Computed values

We ran PET-OMat, on slabs that it relaxed and DFT didn't on cubic double perovskite Ba₂ScTaO₆ and found that its mean surface energy of the equilibrium shape, from slabs that a learned potential alone relaxed is 1.08 J/m², its share of the equilibrium shape on its main form of face, from slabs that a learned potential alone relaxed is 34 %, its flatness of the equilibrium shape, from slabs that a learned potential alone relaxed is 1, its elongation of the equilibrium shape, from slabs that a learned potential alone relaxed is 1 and its sphericity of the equilibrium shape, from slabs that a learned potential alone relaxed is 0.96. When K2NiF4-type potassium tetrafluorozincate is calculated with DFT (r2SCAN), the formation energy is -2.87 eV per atom. When RbBaBiF₆ [No. 143] is calculated with DFT (r2SCAN), the theoretical band gap is 6.00 eV. We ran DFT (r2SCAN) on Ba₂YPaO₆ [No. 14] and found that its volume is 16.7 Å³ per atom. We ran the learned potential PET-OMATPES, at its own relaxed structure and not DFT's on Ba₂BiCoO₆ [No. 225] and found that its volume in a learned potential, at its own relaxed structure is 13.82 Å³ per atom, its formation energy in a learned potential, at its own relaxed structures is -1.951 eV per atom and its energy above rivals in a learned potential, at its own relaxed structures is 82 meV per atom. We ran DFT (r2SCAN) on the Ba₂Pd₆Sb(310) surface [No. 12] and found that its work function is 3.16 eV. When Tl₂MgBr₄ [No. 139] is calculated with DFT (r2SCAN), the volume is 32.7 Å³ per atom. When Si: the Si(001) surface with 1 B, 1 Cl and 3 H added, and 1 Si removed, structure 056d23 is calculated with our DFT code (PBEsol), the energy from the start is -3.53 eV. We ran DFT (r2SCAN) on Ra₂SrTeO₆ [No. 225] (remark: without LO-TO splitting) and found that its highest zone-center phonon is 725 cm⁻¹. We ran r²SCAN+D4 on the GaAlS₃(0001) surface [No. 164] and found that its ionization energy is 7.63 eV. We ran RPBE on the (001) surface of PrIrGe2 [Immm] and found that its adsorption energy of C by RPBE is 2.47 eV. We ran VASP (PBEsol with hybrid band edges) on silicon containing 10^18.7 gallium atoms per cm³, grown in a 10^−2 bar hydrogen atmosphere at 700 °C and then heat-treated at 475 °C and found that its log10 of the holes per cm³ is 18.57, its log10 of the solubility per cm³ is 18.90 and its supersaturation is -0.0838 eV. We ran DFT (r2SCAN) on NiIn2 [I4/mcm] and found that its volume is 18.5 Å³ per atom. Experimentally, MgGeO3 (phase not stated) has a formation enthalpy of -1208.3 kJ/mol, or -2.5046 eV/atom (298 K). When magnesium metagermanate ilmenite is calculated with DFT (r2SCAN), the formation energy is -2.34 eV per atom. When HfN on 2.2 nm HfO2 and 0.7 nm SiO2, oxygen plane with 3 C is calculated with PBEsol rigid separation, the work of separation is 9.15 J/m². When the AcOs₂B₂(111) surface [No. 70] is calculated with RPBE, the adsorption energy of H by RPBE is -1.00 eV, the adsorption energy of N by RPBE is -0.83 eV and the adsorption energy of H less that of N by RPBE is -0.18 eV. When Sm₃Sc₃Pd₂Ag [No. 189] is calculated with DFT (r2SCAN) (remark: 4f moments left out), the magnetic moment is 0.17 μB per atom. We ran DFT (r2SCAN) on LiPaRh2 [Fm-3m] and found that its formation energy is -0.58 eV per atom. When BaZrN₂ [No. 129] is calculated with r²SCAN+rVV10, the magnetic moment is 0.00 μB per atom. We ran DFT (r2SCAN) on LaY₂O₃Br₃ [No. 12] and found that its volume is 21.8 Å³ per atom. We ran VASP (PBEsol with hybrid band edges) on GaP grown in a hydrogen ambient (10^−1 bar, 720 °C, anion share 1) with Mg at a doping level of 10^17.6 cm⁻³ and given a post-growth anneal at 550 °C and found that its log10 of the holes per cm³ is 17.12, its acceptor level is 0.0392 eV and its supersaturation is 0.471 eV. We ran DFT (r2SCAN) on EuNiP [P-6m2] and found that its volume is 18.5 Å³ per atom. When the Yb₃SiO(100) surface [No. 62] is calculated with r²SCAN+rVV10, the work function is 2.71 eV. We ran r²SCAN+rVV10 on the uranyl molybdate(001) surface [No. 11] and found that its surface energy is 0.22 J/m². When the LaRh₂B₂C(112) surface [No. 139] is calculated with DFT (r2SCAN), the surface energy is 1.55 J/m². When 2H beta-gallium(II) selenide is calculated with HSE06+D3, the magnetic moment is 0.00 μB per atom. We ran DFT (r2SCAN) on Ti₄Nb₃Al₉ [No. 123] and found that its magnetic moment is 0.00 μB per atom. Experiment gives ZrW2 (Fd-3m) a density of 14.31 g/cm³ (Cu2Mg type). We ran DFT (PBE) on cubic Laves phase ZrW₂ and found that its density is 13.58 g/cm³, its energy above competing phases is -145 meV/atom, its cohesive energy is 7.81 eV/atom and its states at Fermi level is 0.44 per eV per atom. We ran PET-MAD on the LiLaSb₂(102) surface [No. 129] and found that its transition-state energy for splitting NH3 by a learned potential, which relaxed the structures is -0.10 eV, its adsorption energy of whole NH3 by a learned potential, which relaxed the structures is -0.93 eV and its energy of NH3's fragments side by side by a learned potential, which relaxed the structures is -0.82 eV. When TlThSbO6 [P312] is calculated with r²SCAN+rVV10, the hole mass in the heaviest direction is 3.17 mₑ, the holes' distance to the next band at their edge is 0.15 eV, the electrons' least distance to the next band, among the states near their edge is 2.03 eV and the holes' least distance to the next band, among the states near their edge is 0.02 eV. We ran spin-polarised PBEsol on iridium coated in turn with Ni₁, Co₃, Cu₁ and Ag₁ (strain −1.5%) and found that its work function is 4.65 eV. We ran DFT (r2SCAN) on Ba₅Nb₂O₁₀ [No. 5] (gap: HSE06, wavelength: 589, thickness: 500) and found that its theoretical Kane energy of the transition across the least direct gap is 0.09 eV.